Simulation summary

Q: What does DFT-LDA give for Fe_Si in HP3-silicon disulfide (25% Fe substitution) (remark: doubtful: the moment doesn't fit the electron count, so bands are partly filled on this k-mesh)?
A: The net spin moment of the cell is 3.834 μB and the largest spin moment on one atom is 2.767 μB.

Task: estimate the DFT-LDA result for neutral Sb_i in CaTlSbCl6 (P312, No. 149) (27-site supercell).
Answer: net spin moment of the cell 1 μB and largest spin moment on one atom 0.294 μB

Task: estimate the DFT (PBEsol) result for neutral V_Ag in MgAgCl3 (P21/m, No. 11) (40-site supercell) (remark: doubtful: the moment doesn't fit the electron count, so bands are partly filled on this k-mesh).
Answer: net spin moment of the cell 0.778 μB and largest spin moment on one atom 0.062 μB

Task: estimate the r2SCAN meta-GGA result for neutral V_Sn (6-fold site) in MgZnSnO4 (Cm, No. 8) (28-site supercell).
Answer: net spin moment of the cell 4 μB and largest spin moment on one atom 0.734 μB

Q: What does r2SCAN meta-GGA give for Mn_Cu in W2CoPt4Cu (Pmmm, No. 47) (1-in-4 replacement) (remark: doubtful)?
A: The net spin moment of the cell is 0.294 μB.

Q: What does r²SCAN+rVV10 give for Bi_Pb (site 1 of 2) in Mg2Pb3S5 (C2/m, No. 12) (1-in-12 replacement) (remark: doubtful)?
A: The net spin moment of the cell is 0.334 μB and the largest spin moment on one atom is 0.029 μB.

Task: estimate the DFT (PBEsol) result for neutral H_i in H3CuZnO3Cl (P21/m, No. 11) (36-site supercell) (remark: doubtful: the moment doesn't fit the electron count, so bands are partly filled on this k-mesh).
Answer: net spin moment of the cell 2.191 μB and largest spin moment on one atom 0.587 μB

Q: What does HSE06+D3(BJ) give for neutral Se_Sb (site 2 of 4) in Bi2Sb4Se4Te5 (P1, No. 1) (30-site supercell) (remark: doubtful)?
A: The net spin moment of the cell is 0.250 μB and the largest spin moment on one atom is 0.043 μB.

Q: What does r2SCAN meta-GGA give for La substituting for Nb in InNbO4 (P2/c) (1 in 4)?
A: The net spin moment of the cell is 2 μB and the largest spin moment on one atom is 0.405 μB.

Task: estimate the mTASK result for neutral P_i in ordered In0.4Ga0.6P (C2, No. 5) (30-site supercell).
Answer: net spin moment of the cell 1 μB and largest spin moment on one atom 0.238 μB

Q: What does DFT (PBEsol) give for a neutral Hg vacancy (site 1 of 3) in Hg3Zn5S6Se2 (P3m1) (48-atom cell) (remark: doubtful)?
A: The net spin moment of the cell is 0.178 μB and the largest spin moment on one atom is 0.022 μB.

Task: estimate the AM05 result for Cu_Zn in a sheet of SnZnS2 (1-in-8 replacement).
Answer: net spin moment of the cell 0.991 μB and largest spin moment on one atom 0.186 μB

Q: What does r2SCAN meta-GGA give for neutral V_Cs in Cs2KRhCl6 (Fm-3m, No. 225) (40-site supercell)?
A: The net spin moment of the cell is 1 μB and the largest spin moment on one atom is 0.160 μB.

Q: What does r2SCAN meta-GGA give for Bi_Ta in M'-type gadolinium tantalate (1-in-4 replacement)?
A: The net spin moment of the cell is 28 μB and the largest spin moment on one atom is 6.751 μB.

Task: estimate the LAK result for Na_Sn in tin disulfide (I41/amd, No. 141) (1-in-8 replacement) (remark: doubtful).
Answer: net spin moment of the cell 1 μB and largest spin moment on one atom 0.175 μB

Task: estimate the DFT (PBEsol) result for Lu_Ca in SrCaGe (F-43m, No. 216) (1-in-8 replacement) (remark: doubtful: the moment doesn't fit the electron count, so bands are partly filled on this k-mesh).
Answer: net spin moment of the cell 0.778 μB and largest spin moment on one atom 0.016 μB

Q: What does DFT-LDA give for As substituting for S (site 5 of 8) in Mg3Zn5S8 (P3m1) (1 in 24)?
A: The net spin moment of the cell is 1 μB and the largest spin moment on one atom is 0.576 μB.

Task: estimate the r2SCAN meta-GGA result for Zn_Cu in sulvanite-type copper vanadium telluride (P-43m, No. 215) (1-in-12 replacement).
Answer: net spin moment of the cell 1 μB and largest spin moment on one atom 1.010 μB

Task: estimate the rVV10 result for Mo4Cr2S4AsSe7 (Cm, No. 8) (dopant pair: middle) (remark: doubtful).
Answer: net spin moment of the cell 0.226 μB and largest spin moment on one atom 1.372 μB

Q: What does DFT (PBEsol) give for Ni6V6O19Cl2 (P1, No. 1) (large pair separation)?
A: The net spin moment of the cell is 10 μB and the largest spin moment on one atom is 1.455 μB.

Task: estimate the r²SCAN+D3(BJ)-ATM result for neutral V_Cd (site 4 of 4) in Cd4HgZnS6 (P3m1, No. 156) (36-site supercell) (remark: doubtful: the moment doesn't fit the electron count, so bands are partly filled on this k-mesh).
Answer: net spin moment of the cell 0.721 μB and largest spin moment on one atom 0.098 μB

Q: What does vdW-DF-cx give for Au_Pt in RhPt2ZnO6 (Cmmm, No. 65) (1-in-6 replacement) (remark: doubtful: the k-mesh, or the interpolation on it, may be too coarse)?
A: The net spin moment of the cell is 0.001 μB and the largest spin moment on one atom is 0.001 μB.

Task: estimate the BEEF-vdW result for Nb_Cr in CrIr3 (Pm-3m, No. 221) (1-in-8 replacement) (remark: doubtful).
Answer: net spin moment of the cell 8.906 μB

Task: estimate the HSE06 hybrid DFT result for neutral V_Ga in WGa4 (Im-3m, No. 229) (40-site supercell) (remark: doubtful).
Answer: net spin moment of the cell 1 μB